First-principles data

MgCd2Hg2Te5 (space group Imm2), (010) surface, 9.2 Å film / vdW-DF-C09 (remark: doubtful: it includes the strain energy of another functional's geometry) / surface energy: 0.37 J/m²
orthorhombic-I ZrO$_{2}$(010) surface (space group Pbca), d$_{slab}$ = 5.0 Å / r2SCAN / surface energy: 1.71 J/m² [measured: ZrO2 (monoclinic, P21/c): mean surface energy = 2.9 J/m² (surface enthalpy, hydrated surface, averaged over facets, calorimetry on nanoparticles)]
CsHSe(11$\bar{2}$0) surface (space group R3m), d$_{slab}$ = 8.4 Å / PET-OMat-S (machine-learned potential) / surface energy: 0.13 J/m²
CoNi$_{3}$(110) surface (space group P4/mmm), d$_{slab}$ = 5.2 Å / PET-OMat-S (machine-learned potential) / surface energy: 2.51 J/m²
WCr(001) surface (space group Imma), d$_{slab}$ = 17.0 Å / PBEsol / surface energy: 3.39 J/m²
Cr$_{2}$SbTe$_{6}$(11$\bar{2}$0) surface (space group P$\bar{3}$1m), d$_{slab}$ = 3.5 Å / HSE06 (remark: not the ground state; doubtful: it includes the strain energy of another functional's geometry) / surface energy: 0.26 J/m²
K$_{2}$PtSb$_{2}$(100) surface (space group Cmcm), d$_{slab}$ = 10.3 Å / r2SCAN / surface energy: 0.29 J/m²
SrTiO$_{3}$(010) surface (space group P2$_{1}$/m), d$_{slab}$ = 7.7 Å / WC (remark: doubtful: it includes the strain energy of another functional's geometry) / surface energy: 0.88 J/m²
TiTa2Ge2 (space group P4/mbm), (100) surface, 10.1 Å film / r2SCAN+SOC (remark: doubtful: it includes the strain energy of another functional's geometry) / surface energy: 2.53 J/m²
Nb$_{2}$Co$_{3}$Cu(010) surface (space group Ama2), d$_{slab}$ = 12.3 Å / HSE06 (remark: doubtful: it includes the strain energy of another functional's geometry) / surface energy: 2.28 J/m²
Ti$_{4}$AlSiC$_{2}$(11$\bar{2}$0) surface (space group P$\bar{6}$m2), d$_{slab}$ = 7.6 Å / PBEsol / surface energy: 2.68 J/m²
CaLa$_{4}$Ag$_{5}$(110) surface (space group P4/mmm), d$_{slab}$ = 7.8 Å / HISS (remark: doubtful: it includes the strain energy of another functional's geometry) / surface energy: 0.78 J/m²